Calculations on Pd3Ir3GeSi2 (P-6) with MACE-MPA-0 (machine-learned potential) yield a bulk elastic modulus of 216 GPa.